HSE06+D3(BJ) run on PtTi2S6 (C2/m, monoclinic), 6 GPa finished: computed energy gap = 0.33 eV
WC run on ZrCoCu4 (F-43m) (remark: doubtful: it includes the strain energy of another functional's geometry) finished: formation enthalpy = -0.07 eV/atom
PBEsol run on Cu3AsSe3 (R3c) finished: computed energy gap = 0.22 eV
HSE06 run on magnesium metagermanate (R3, rhombohedral), -2.4% biaxial strain parallel to (0001) finished: strain along the (0001) plane normal = 1.464 %
PBEsol run on ErCsSe2 (R-3m, rhombohedral) finished: formation enthalpy = -1.65 eV/atom
HSE06+D3(BJ) run on C9H8INO2S (P-1, triclinic), 1.5 GPa finished: min. optical phonon freq. at Γ (imag. as negative) = 44.25 cm^-1
PBEsol+DMFT run on CuNi5 (P-6m2, hexagonal) finished: computed energy gap = 0.00 eV
r2SCAN run on PdCo2Fe2Ni2 (Cm, monoclinic), R3m chemical order, 0% hetero-pairs (remark: doubtful: it includes the strain energy of another functional's geometry) finished: total energy with respect to the Pm configuration with 46% unlike-atom pairs = 2.431 meV per atom
WC run on Gd3S2F4 (I4/mmm, tetragonal), +3% axial strain in the [001] direction finished: computed energy gap = 0.00 eV
r2SCAN+D3(BJ) run on 4Hc-tantalum diselenide (P6_3mc, hexagonal), +1% biaxial strain parallel to (0001) finished: lattice parameter a = 3.485 angstrom, c-axis length = 25.59 angstrom, mass density = 8.365 g/cm^3, mean nearest-neighbor separation = 2.602 angstrom, d_min(Ta–first shell) = 2.600 angstrom, maximum first-shell Ta–neighbour separation r_max = 2.604 angstrom; vs lab value: unstrained TaSe2 (4H(c), P63mc): a = 3.436, c = 25.532 Å; unstrained TaSe2 (α): density 8.6 g/cm³
PBE0 run on Hg8SSe7 (P3m1) (remark: doubtful: the k-mesh, or the interpolation on it, may be too coarse) finished: computed energy gap = 0.37 eV
r2SCAN run on CeAu2Sn2 (I4/mmm) (remark: doubtful) finished: electronic density of states near the Fermi level (within about 0.2 eV) = 1.165 states/eV per atom, largest local spin magnetic moment μ_spin = 1.147 μ_B
r2SCAN+D3(BJ) run on NbTaI6Br2 (C2, monoclinic), +0.75% axial strain in the [010] direction finished: strain energy E_s = 0.414 meV per atom, longitudinal stress in uniaxial tension (+) or compression (−) = 0.505 GPa
mTASK run on AsOFCl2 (P2_1/c, monoclinic) finished: computed energy gap = 4.71 eV
HSE06 run on Zn3Au5PdMg3 (Imm2, orthorhombic), +1% axial strain in the [100] direction finished: atomic volume = 16.4 Å³/atom
r2SCAN run on Cd5ZnBe2S8 (C2, monoclinic) finished: atomic volume = 21.4 Å³/atom
HSE06 run on Ca2KCsSb2 (P4mm, tetragonal) finished: atomic volume = 41.8 Å³/atom
r2SCAN run on perovskite-type Mn4C (Pm-3m), +3.6% uniaxial strain along [001] finished: electronic density of states near the Fermi level (within about 0.2 eV) = 0.836 states/eV per atom, electron spin polarization in an energy window around E_F = -25.53 %, largest local spin magnetic moment μ_spin = 3.967 μ_B
rVV10 run on C7H5NS5 (P-1, triclinic) (remark: doubtful: the cells may differ in a second way, such as a distortion that only some of them made, so their differences needn't come from the stated change) finished: hole effective mass (harmonic mean over directions) = 1.690 m_0
r2SCAN run on Ca3GeO (Imma, orthorhombic), +2.25% axial strain in the [010] direction finished: strain energy E_s = 3.773 meV per atom, longitudinal stress in uniaxial tension (+) or compression (−) = 2.516 GPa
GAM run on SnIn2Ag6Sb (P-6m2, hexagonal) finished: atomic volume = 24.4 Å³/atom
HSEsol run on Fr3HCl2 (P-3m1) finished: atomic volume = 40.3 Å³/atom
SOGGA run on RuPt6Ni (P4/mmm) finished: net magnetic moment μ = 0.10 Bohr magnetons per atom
PET-OMat-S (machine-learned potential) run on Ni8W (I4/mmm, tetragonal), -2.4% axial strain in the [100] direction finished: atomic volume = 11.1 Å³/atom